First-principles data

PBEsol on r²SCAN geometries run on ZrB2 [P6/mmm], cadmium hopping between interstitial positions (remark: not checked against measurements; may not be converged with the cell's size; a lower path may be missing) finished: formation energy of the highest transition state for Cd migration, referenced to bulk Cd = 15.44 eV
DFT (r2SCAN) run on ferroelectric LiNbO3, platinum atom occupying a lithium lattice site (Pt_Li) (remark: the spin is unsure) finished: local magnetic moment on the Pt atom in charge state +5, within its PAW sphere = 0.59 Bohr magnetons, local magnetic moment on the Pt atom in charge state +4, within its PAW sphere = 0.35 Bohr magnetons, local magnetic moment on the Pt atom in charge state -2, within its PAW sphere = 0.00 Bohr magnetons